compound & case & functional & remark & initial-state In 1s core-level binding energy shift relative to the In average in the defect-free film [eV] & initial-state In 1s core-level shift (CLS) from the same atom's binding energy in the pristine structure [eV] \\
\hline
a-InGaZnO4 (cooling rate 3 K/ps) & In atom (bonded to 6 O; 2.63 Å from the defect) at interstitial H (charge -1; as a hydroxyl; nearest metals Zn at 2.3 Å, Zn at 2.5 Å, In at 2.6 Å, In at 2.6 Å and Ga at 3.0 Å) & DFT-r2SCAN & not checked against measurements; a learned potential made the glass; it may ionize in a larger cell; metals trap two of the electrons, and in HSE06 such forms are almost never as stable as charge +1; without the cell's charged background, about 0.2 eV higher per unit of positive charge; with the core hole its sign may differ & 0.36 & 0.20 \\